crystal, system, functional, remark, common logarithm of the diffusion coefficient D (m² s⁻¹) at 25 °C, common logarithm of the diffusion coefficient D (m² s⁻¹) at 100 °C, common logarithm of the diffusion coefficient D (m² s⁻¹) at 400 °C
excess nitrogen atom in a-W4N, "averaged over cells, tunneling neglected", PBEsol + harmonic transition-state theory on rescaled r²SCAN geometries and vibrations, "not checked against measurements; the glass itself settled at a site, which makes this unsure; the glass itself settled at a saddle, which makes this unsure; exchange with the host's own atoms wasn't searched, and may be easier; for H in metallic glasses such barriers are mostly above the measured ones; a learned potential made the glass; may be off by several orders of magnitude", -42.0, -34.9, -22.2